Crystal  Symmetry  System  Theory  Result
BeSnPAs  Cc  Al_Be, 1 in 8  DFT (PBEsol)  substitution energy 0.37 eV
Na₂YInSe₄  P2/m  -  DD-r2SCANH  calculated energy band gap 1.90 eV